DFT results

Calculations on [Hf(C6H5O)(OH)(H2O)6]²⁺ dissolved in water (dodecahedral, singlet, ligand bound by 1 phenolic O; ligand, in any protonation state: phenolate) with B3LYP-D4/C-PCM with 12 explicit outer waters yield a mean bond length from Hf to the ligand's phenolic O of 2.014 Å, a mean bond length from Hf to hydroxide of 2.075 Å, a mean bond length from Hf to water of 2.311 Å, a number of hydrogen bonds donated to the outer waters of 11 and a number of hydrogen bonds accepted from the outer waters of 3.

Calculations on indium- and molybdenum-doped TiO2 anatase (2 In and 1 Mo in place of titanium in 16 formula units) (most stable arrangement identified, C2 cell fully relaxed at 0 GPa) with r²SCAN+rVV10 (remark: not checked against measurements) yield a shortest lattice constant of 3.802 Å, a middle lattice constant of 3.802 Å, a longest lattice constant of 9.792 Å, a volume per formula unit of 35.38 Å³ and a largest displacement from an ideal site of 0.18 Å.